Calculated properties

compound; symmetry; case; experimental value; method; result
tetragonal HfZr₂SiO₈; I4̄; -; -; DFT (PBEsol); "density 6.781 g/cm³; nearest-neighbor distance averaged over all atoms 1.882 angstrom; unit-cell edge length a 4.940 angstrom; c 10.38 angstrom; average Si-site bond length (4 nearest neighbors) 1.673 angstrom"
tetragonal Sr₂SnTiO₆; I4/m; -; -; DFT (PBEsol); "density 5.825 g/cm³; nearest-neighbor distance averaged over all atoms 2.089 angstrom; unit-cell edge length a 5.577 angstrom; c 8.024 angstrom; average Sn-site bond length (6 nearest neighbors) 2.053 angstrom"
orthorhombic PbGe₇; Pmm2; -; -; DFT (PBEsol); "density 5.978 g/cm³; nearest-neighbor distance averaged over all atoms 2.494 angstrom; unit-cell edge length a 4.096 angstrom; lattice parameter b 8.271 angstrom; c 5.868 angstrom; average Pb-site bond length (4 nearest neighbors) 2.683 angstrom"
trigonal Pb₅HgS₃Te₃; P3m1; -; -; r2SCAN meta-GGA; "density 6.217 g/cm³; nearest-neighbor distance averaged over all atoms 2.858 angstrom; unit-cell edge length a 4.308 angstrom; c 28.52 angstrom; average Pb-site bond length (4 nearest neighbors) 3.068 angstrom"
CoCu2Pd3In6; P2/m; -; -; DFT (PBE); "density 8.346 g/cm³; nearest-neighbor distance averaged over all atoms 2.701 angstrom; unit-cell edge length a 5.402 angstrom; lattice parameter b 9.065 angstrom; c 5.541 angstrom; conventional-cell β 118.9 deg"
rock-salt magnesium oxide; -; (001) plane strained biaxially by -2.4%; unstrained MgO (Fm-3m): density = 3.58 g/cm³ (Irtran 5); DFT (PBE); "density 3.607 g/cm³; nearest-neighbor distance averaged over all atoms 2.072 angstrom; smallest first-neighbour distance of magnesium 2.072 angstrom; distance from Mg to its farthest first-shell neighbor 2.160 angstrom; lattice strain Δd/d0 of the (001) planes 1.712 %"
cubic LaAlO3; Pm-3m; +1% biaxial strain in the (001) plane; unstrained LaAlO3 (rhombohedral perovskite, R-3c): density = 6.51 g/cm³; DFT (PBEsol); "density 6.558 g/cm³; nearest-neighbor distance averaged over all atoms 2.043 angstrom; smallest first-neighbour distance of aluminum 1.871 angstrom; distance from Al to its farthest first-shell neighbor 1.902 angstrom; lattice strain Δd/d0 of the (001) planes -0.694 %"
trigonal InB₂AlN₄; P3m1; -; -; DFT (PBE); "density 4.826 g/cm³; nearest-neighbor distance averaged over all atoms 1.694 angstrom; unit-cell edge length a 2.958 angstrom; c 19.94 angstrom; average B-site bond length (4 nearest neighbors) 1.722 angstrom"